Computed values

According to PET-OMat-S (machine-learned potential), O3-NiLiO2 ((0001) biaxial strain, ε = +1.6%) has an energy relative to the unstrained cell of 3.834 meV/atom and a mean in-plane stress, positive in tension of 4.275 GPa. At the PBE level, cubic AlLaO3 [Pm-3m, No. 221] ((001) biaxial strain, ε = +1%) shows a lowest optical phonon at the zone centre (negative if imaginary) of 127.2 cm⁻¹. At the RPBE level, TiSiC2 [P3m1, No. 156] (remark: doubtful) shows a mean electron mass of 0.85 electron masses. According to PET-MAD-S 1.6 (machine-learned potential), indium gallium aluminum nitride (InGaAl2N4) [Cm, No. 8] ([001] axis strained uniaxially by +4.5%) has an energy relative to the unstrained cell of 20.09 meV/atom and a uniaxial stress, positive in tension of 12.09 GPa. According to PET-OMAD-S (machine-learned potential), intermetallic TiW [Cmmm, No. 65] ((010) biaxial strain, ε = +2%) (remark: without LO-TO splitting) has a top optical phonon of 224 cm⁻¹. At the r2SCAN level, indium aluminum arsenide (In3Al2As5) [Cm, No. 8] ((001) biaxial strain, ε = -0.75%) shows a computed smallest direct gap of 0.960 eV. At the PBE level, barium hafnium zirconium oxide (Ba2HfZrO6) [P4/mmm, No. 123] (remark: doubtful: it includes the strain energy of another functional's geometry) shows an energy of formation of -3.33 eV per atom. According to PBEsol, lithium vanadium oxide (LiVO2) [R-3m, No. 166] ([0001] axis strained uniaxially by -3%) has a volume of 8.1 Å³ per atom.